Simulation summary

DFT-r2SCAN predicts that RuGe2 (Pnnm) has a softest optical mode frequency at q = 0 (negative if unstable) of -74.59 cm⁻¹.
DFT-PBEsol predicts that HfSi₂GeO₈ (Cmmm) has a ΔEf of -2.6 eV/atom.